Q: What does GGA-PBEsol give for Hf3NbAl2 [P-3m1, #164]?
A: The C33 is 217.4 GPa, the C44 is 55.74 GPa, the polycrystalline Poisson's ratio ν (Hill average) is 0.296, the aggregate compressional wave velocity VP is 4.543 km s⁻¹, the shear sound speed (polycrystalline) is 2.444 km s⁻¹ and the θD from the mean sound velocity is 306.4 K.

Q: What does GGA-PBEsol give for a neutral vacant barium site in Ba2AuInO4 [P4/mmm, #123] (relative to the pure elements, supercell of 32 atoms)?
A: The formation energy is 6.80 eV.

Q: What does PET-OMAD-S (machine-learned potential) give for a neutral vacant tin site in Y3NiGa3Sn2 [P31m, #157] (relative to the pure elements, supercell of 27 atoms)?
A: The formation energy is 1.59 eV.

Task: estimate the MVS result for A15 Mo3Sn [Pm-3n, #223].
Answer: density of states within about 0.4 eV of the Fermi energy 0.555 states/eV per atom